First-principles data

- Ca(CuxRh1−x)2Si2 (x = 0.25) in #139, randomly mixed alloy: r2SCAN V/N 16.5 Å³ per atom